Simulation summary

Formula	Symmetry	Case	Theory	Remark	Result
Al2GeTe	P-4m2	-	HSEsol	-	static permittivity 12
HoCrTeO6	P-31c	(10-12)-oriented surface	r²SCAN+U+rVV10	4f levels left out	ionization energy 5.4 eV
ScAl2	I4_1/amd	-	Meep, on r²SCAN	-	wire-grid extinction ratio at 248 nm 31.2 dB; wire-grid transmittance at 248 nm 49 %
Mg3HgS4	Pmn2_1	-	r2SCAN	-	density 3.55 g/cm³; energy above competing phases 29 meV/atom; cohesive energy 3.47 eV/atom